{"formula": "orthorhombic Y₁₂Co₅Te", "sg": "#71", "xc": "DFT (r2SCAN)", "maximum ρλ over the transport axes [×10⁻¹⁶ Ω m²]": 93.2, "current spin polarization [%]": 3}
{"formula": "monoclinic HfV₂Se₆", "sg": "#12", "xc": "r2SCAN+rVV10", "maximum ρλ over the transport axes [×10⁻¹⁶ Ω m²]": 862, "current spin polarization [%]": -32}
{"formula": "Ta2VPt3", "sg": "Pmma", "xc": "DFT (r2SCAN)", "maximum ρλ over the transport axes [×10⁻¹⁶ Ω m²]": 25.0}
{"formula": "SnSiSe3", "sg": "P-31m", "xc": "r2SCAN+rVV10", "maximum ρλ over the transport axes [×10⁻¹⁶ Ω m²]": 40.0}